## cobalt monoaluminide [Pm$\bar{3}$m], slip by 1/2[1-11] on (110), ε$_{xx}$ = ε$_{yy}$ = +2%, with x and y in the plane
PBEsol on r2SCAN geometries results
remark: not checked against measurements
unstable stacking-fault energy, relaxed only along the normal: 1418 mJ/m²
generalised stacking fault energy at complete slip, with relaxation restricted to the normal direction: 1372 mJ/m²

## gas-phase ion-pair formation e⁻ + LaCl3(NCMe) → LaCl2(NCMe)⁺ + Cl⁻ + e⁻, NCMe: acetonitrile
ωB97M-V//ωB97X-D3(BJ) results
remark: not checked against measurements
reaction threshold energy from thermochemistry at 0 K: 6.85 eV